Simulation summary

Q: What does rev-vdW-DF2 give for CO adsorbed on Al/Cu-terminated θ-CuAl₂(101) (remark: this method missed its lab check)?
A: The adsorption energy E_ads (negative = bound) is -0.70 eV and the formation energy relative to CH₄(g), H₂O(g) and H₂(g) is 2.05 eV.